Task: estimate the unimolecular rate theory on PBE0-D3(BJ) result for gaseous SiCl3N(C(CH3)(NCH(CH3)2))(CH(CH3)2) (N2 bath gas at 100 Pa, reactant at 10 Pa) (remark: the same calculation in ωB97M-V missed its lab check on main-group rates; faster routes may be missing).
Answer: decadic logarithm of the overall unimolecular decomposition rate by single-step reactions, in s⁻¹, at 100 °C -17.1, decadic logarithm of the overall unimolecular decomposition rate by single-step reactions, in s⁻¹, at 200 °C -10.7, decadic logarithm of the overall unimolecular decomposition rate by single-step reactions, in s⁻¹, at 300 °C -6.4, decadic logarithm of the overall unimolecular decomposition rate by single-step reactions, in s⁻¹, at 400 °C -3.2 and temperature needed for one-step unimolecular decomposition at a total rate of 0.01 s⁻¹ 440 °C

Task: estimate the unimolecular rate theory on ωB97M(2)//PBE0-D3(BJ) result for gaseous Al(CH3O)Cl2 (N2 bath gas at 100 Pa, reactant at 10 Pa) (remark: the same calculation in ωB97M-V missed its lab check on main-group rates).
Answer: decadic logarithm of the overall unimolecular decomposition rate by single-step reactions, in s⁻¹, at 100 °C -13.1, decadic logarithm of the overall unimolecular decomposition rate by single-step reactions, in s⁻¹, at 200 °C -7.5, decadic logarithm of the overall unimolecular decomposition rate by single-step reactions, in s⁻¹, at 300 °C -3.9, decadic logarithm of the overall unimolecular decomposition rate by single-step reactions, in s⁻¹, at 400 °C -1.4 and temperature needed for one-step unimolecular decomposition at a total rate of 0.01 s⁻¹ 370 °C

Task: estimate the unimolecular rate theory on CCSD(T)//PBE0-D3(BJ) result for gaseous cod (10 Pa in 100 Pa of N2, cod: 1,5-cyclooctadiene) (remark: the same calculation in ωB97M-V missed its lab check on main-group rates; faster routes may be missing).
Answer: decadic logarithm of the overall unimolecular decomposition rate by single-step reactions, in s⁻¹, at 100 °C -26.6, decadic logarithm of the overall unimolecular decomposition rate by single-step reactions, in s⁻¹, at 200 °C -18.2, decadic logarithm of the overall unimolecular decomposition rate by single-step reactions, in s⁻¹, at 300 °C -12.7, decadic logarithm of the overall unimolecular decomposition rate by single-step reactions, in s⁻¹, at 400 °C -8.9 and temperature needed for one-step unimolecular decomposition at a total rate of 0.01 s⁻¹ 675 °C

Q: What does unimolecular rate theory on ωB97M(2)//PBE0-D3(BJ) give for gaseous Ti(N(CH3)2)3Cp (N2 bath gas at 100 Pa, reactant at 10 Pa) (remark: the same calculation in ωB97M-V missed its lab check on main-group rates)?
A: The decadic logarithm of the overall unimolecular decomposition rate by single-step reactions, in s⁻¹, at 100 °C is -4.8, the decadic logarithm of the overall unimolecular decomposition rate by single-step reactions, in s⁻¹, at 200 °C is -1.1, the decadic logarithm of the overall unimolecular decomposition rate by single-step reactions, in s⁻¹, at 300 °C is 1.2, the decadic logarithm of the overall unimolecular decomposition rate by single-step reactions, in s⁻¹, at 400 °C is 2.9 and the temperature needed for one-step unimolecular decomposition at a total rate of 0.01 s⁻¹ is 170 °C.

Q: What does unimolecular rate theory on r²SCAN-D4//PBE0-D3(BJ) give for gaseous Al(Me-amd)(C2H5)2 (10 Pa in 100 Pa of N2, Me-amd: N,N'-dimethylacetamidinate) (remark: the same calculation in ωB97M-V missed its lab check on main-group rates)?
A: The decadic logarithm of the overall unimolecular decomposition rate by single-step reactions, in s⁻¹, at 100 °C is -13.8, the decadic logarithm of the overall unimolecular decomposition rate by single-step reactions, in s⁻¹, at 200 °C is -8.1, the decadic logarithm of the overall unimolecular decomposition rate by single-step reactions, in s⁻¹, at 300 °C is -4.4, the decadic logarithm of the overall unimolecular decomposition rate by single-step reactions, in s⁻¹, at 400 °C is -1.7 and the temperature needed for one-step unimolecular decomposition at a total rate of 0.01 s⁻¹ is 385 °C.

Q: What does unimolecular rate theory on ωB97M-V//PBE0-D3(BJ) give for gaseous Zn(C2H5)Br (10 Pa in 100 Pa of N2) (remark: this method missed its lab check on main-group rates)?
A: The decadic logarithm of the overall unimolecular decomposition rate by single-step reactions, in s⁻¹, at 100 °C is -17.4, the decadic logarithm of the overall unimolecular decomposition rate by single-step reactions, in s⁻¹, at 200 °C is -10.9, the decadic logarithm of the overall unimolecular decomposition rate by single-step reactions, in s⁻¹, at 300 °C is -6.7, the decadic logarithm of the overall unimolecular decomposition rate by single-step reactions, in s⁻¹, at 400 °C is -3.7 and the temperature needed for one-step unimolecular decomposition at a total rate of 0.01 s⁻¹ is 470 °C.

Task: estimate the unimolecular rate theory on ωB97M-V//PBE0-D3(BJ) result for gaseous SiI3OCH(CH3)2 (10 Pa in 100 Pa of N2) (remark: this method missed its lab check on main-group rates).
Answer: decadic logarithm of the overall unimolecular decomposition rate by single-step reactions, in s⁻¹, at 100 °C -16.5, decadic logarithm of the overall unimolecular decomposition rate by single-step reactions, in s⁻¹, at 200 °C -10.0, decadic logarithm of the overall unimolecular decomposition rate by single-step reactions, in s⁻¹, at 300 °C -5.8, decadic logarithm of the overall unimolecular decomposition rate by single-step reactions, in s⁻¹, at 400 °C -2.8 and temperature needed for one-step unimolecular decomposition at a total rate of 0.01 s⁻¹ 430 °C

Task: estimate the unimolecular rate theory on CCSD(T)//PBE0-D3(BJ) result for gaseous SiH3I (10 Pa in 100 Pa of N2) (remark: the same calculation in ωB97M-V missed its lab check on main-group rates).
Answer: decadic logarithm of the overall unimolecular decomposition rate by single-step reactions, in s⁻¹, at 100 °C -22.1, decadic logarithm of the overall unimolecular decomposition rate by single-step reactions, in s⁻¹, at 200 °C -14.8, decadic logarithm of the overall unimolecular decomposition rate by single-step reactions, in s⁻¹, at 300 °C -10.1, decadic logarithm of the overall unimolecular decomposition rate by single-step reactions, in s⁻¹, at 400 °C -6.9 and temperature needed for one-step unimolecular decomposition at a total rate of 0.01 s⁻¹ 645 °C